Calculated properties

When Ti3SiC (Pnma, no. 62) is calculated with PET-OMAD-S (machine-learned potential), the compression modulus is 149 GPa. We ran DFT (PBEsol) on KInCl3 (R3) and found that its compression modulus is 19 GPa. We ran SevenNet-0 (machine-learned potential) on Ag2GeTe3 (Imm2) and found that its compression modulus is 37 GPa. When Au2Ag8InSn (P-1, no. 2) is calculated with PET-MAD-S 1.6 (machine-learned potential), the compression modulus is 83 GPa. When IrAsTe (Pmn2_1, no. 31) is calculated with PET-OMat-S+D3(BJ) (machine-learned potential), the compression modulus is 145 GPa. We ran EAM (force field) on Co2Pt2Cu5 (Imm2, no. 44) and found that its compression modulus is 166 GPa. We ran r2SCAN meta-GGA on ordered TiAuAl0.25In0.75 (Imm2, no. 44) and found that its compression modulus is 129 GPa. When PtAgO2 (P2/m) is calculated with DFT (PBEsol), the compression modulus is 143 GPa. When RaCd2Sb2 (P-3m1) is calculated with DFT (PBEsol), the compression modulus is 41 GPa. When Ni4Au2CuAg2 (C2/m, no. 12) is calculated with EAM (force field), the compression modulus is 123 GPa. We ran DFT (PBEsol) on Ta2W3Mo2 (R-3m) and found that its compression modulus is 280 GPa. When CaThBr6 (Pmma, no. 51) is calculated with rVV10, the compression modulus is 28 GPa. We ran DFT (PBEsol) on CoPtCu4 (P-3m1, no. 164) and found that its compression modulus is 196 GPa. When Fe3PtN (Pm-3m) is calculated with DFT (PBEsol), the compression modulus is 242 GPa. When ZrTaCo2Ni2 (Imm2, no. 44) is calculated with EAM (force field), the compression modulus is 166 GPa. When Zn6GeO8 (Fm-3m, no. 225) is calculated with MACE-MPA-0 (machine-learned potential), the compression modulus is 150 GPa. We ran DFT (PBEsol) on Zr6TiBi2 (P-62m, no. 189) and found that its compression modulus is 101 GPa. We ran PET-OMAD-S (machine-learned potential) on LaAu4AgGa2 (R-3m) and found that its compression modulus is 96 GPa. We ran MACE-MPA-0 (machine-learned potential) on Cs2OsCl6 (Fm-3m, no. 225) and found that its compression modulus is 8 GPa. When LaRh4In6 (I-42m, no. 121) is calculated with DFT (PBEsol), the compression modulus is 108 GPa. When HfTi4C2N3 (C2/m, no. 12) is calculated with DFT (PBEsol), the compression modulus is 278 GPa. When Co5Pt2Ni (R3m, no. 160) is calculated with PET-OMat-S (machine-learned potential), the compression modulus is 210 GPa. When Zr6Al2GaN3 (C2/m) is calculated with PET-OMat-S (machine-learned potential), the compression modulus is 123 GPa. When MgSc5Ni4 (P4/mmm, no. 123) is calculated with MACE-MPA-0 (machine-learned potential), the compression modulus is 80 GPa. We ran r2SCAN meta-GGA on Zr4IrRhCo2 (Amm2, no. 38) and found that its compression modulus is 169 GPa. We ran PET-OMAD-S (machine-learned potential) on InGa3Al4N6P2 (Cm) and found that its compression modulus is 142 GPa. When ordered Ge0.8Sn0.1Si0.1 (Cm, no. 8) is calculated with PET-MAD-S 1.6 (machine-learned potential), the compression modulus is 61 GPa. We ran PET-MAD-S 1.6 (machine-learned potential) on TaPd5Zn4 (P4/mmm, no. 123) and found that its compression modulus is 142 GPa. When WMn2Si (Cmmm, no. 65) is calculated with HSE06 hybrid DFT, the compression modulus is 299 GPa. When TaW2Mo4 (I4mm, no. 107) is calculated with DFT (PBEsol), the compression modulus is 283 GPa. When Rb2PdSSe (Imm2) is calculated with PET-OMAD-S (machine-learned potential), the compression modulus is 31 GPa. When Sc4Ta2BC3 (P1) is calculated with r2SCAN meta-GGA, the compression modulus is 136 GPa.